Simulation summary

With DD-RSH-CAM, we obtain for a Cu atom occupying an Al lattice site (CuAl) in monoclinic Al₃YN₄ [Cm] (an ordered alloy, on the 2a site with 4 N neighbours at a mean 1.96 Å) a Cu–N nearest-neighbour bond length for charge -2 of 2.03 Å and a displacement of Cu from the lattice site in charge state -2 of 0.48 Å. Calculations on a substitutional copper impurity at the boron site in h-boron nitride with DD-RSH-CAM yield a Cu–N nearest-neighbour bond length for charge +1 of 1.83 Å, a displacement of Cu from the lattice site in charge state +1 of 1.20 Å, a Cu–N nearest-neighbour bond length for charge 0 of 1.80 Å, a displacement of Cu from the lattice site in charge state 0 of 1.00 Å, a Cu–N nearest-neighbour bond length for charge -1 of 1.81 Å and a displacement of Cu from the lattice site in charge state -1 of 1.02 Å. Calculations on a Cu interstitial defect (Cuᵢ) in orthorhombic Ta₃N₅ with hybrid DFT (HSE06) yield a Cu–N nearest-neighbour bond length for charge +3 of 1.90 Å, a Cu–N nearest-neighbour bond length for charge +2 of 1.91 Å and a Cu–N nearest-neighbour bond length for charge +1 of 1.95 Å. Calculations on a Cu atom occupying a Ga lattice site (CuGa) in α-GaN with hybrid DFT (HSE06) yield a Cu–N nearest-neighbour bond length for charge -2 of 2.04 Å and a displacement of Cu from the lattice site in charge state -2 of 0.08 Å. Calculations on a Cu atom occupying an In lattice site (CuIn) in wurtzite InN [P6₃mc] with DFT (r2SCAN) yield a Cu–N nearest-neighbour bond length for charge +2 of 1.80 Å, a displacement of Cu from the lattice site in charge state +2 of 0.75 Å, a Cu–N nearest-neighbour bond length for charge +1 of 1.97 Å, a displacement of Cu from the lattice site in charge state +1 of 0.01 Å, a Cu–N nearest-neighbour bond length for charge 0 of 2.00 Å and a displacement of Cu from the lattice site in charge state 0 of 0.03 Å.